DFT results

Calculations on Nb₄Zr in #166 with r2SCAN+SOC yield a V/N of 19 Å^3/atom.
Calculations on AuSn₂Zr in #123 with HSE06 yield a V/N of 21 Å^3/atom.